Ta$_{2}$N (tantalum nitride) [P-31m], solute Mg atoms, element-rich limits at μ$_{i}$ = μ$_{i}$(pure element) or where a vacancy formation energy reaches zero, other compounds neglected by PBEsol on r2SCAN geometries (remark: the same calculation in r2SCAN missed its lab check) => equilibrium activation energy of diffusion by Ta vacancies, from its most stable site (Ta-rich) 6.58 eV, equilibrium activation energy of diffusion by Ta vacancies, from its most stable site (N-rich) 5.00 eV
TaN [P-62m], dissolved Os, rich limits set by the pure elements or spontaneous vacancies, ignoring other compounds by RPBE on r2SCAN geometries (remark: the same calculation in r2SCAN missed its lab check; may not be converged with the cell's size; this route is in doubt) => equilibrium activation energy of diffusion by Ta vacancies, from its most stable site (Ta-rich) 5.19 eV, equilibrium activation energy of diffusion by Ta vacancies, from its most stable site (N-rich) 3.22 eV
TaC (tantalum carbide) [Fm-3m], solute Fe atoms, element-rich limits at μ$_{i}$ = μ$_{i}$(pure element) or where a vacancy formation energy reaches zero, other compounds neglected by r²SCAN (remark: this method missed its lab check) => equilibrium activation energy of diffusion by Ta vacancies, from its most stable site (Ta-rich) 7.11 eV, equilibrium activation energy of diffusion by C vacancies, from its most stable site (Ta-rich) 4.12 eV, equilibrium activation energy of diffusion by Ta vacancies, from its most stable site (C-rich) 6.48 eV, equilibrium activation energy of diffusion by C vacancies, from its most stable site (C-rich) 6.01 eV